DFT results

| crystal | symmetry | method | remark | result |
|---|---|---|---|---|
| sodium dithionate | P$\bar{3}$1m, #162 | hybrid DFT (HSE06) | - | computed lowest direct bandgap 6.53 eV; computed E$_{gap}$ with SO coupling 6.53 eV |
| ErSF | P4/nmm, #129 | DFT (r2SCAN) | 4f levels left out | computed lowest direct bandgap 1.75 eV |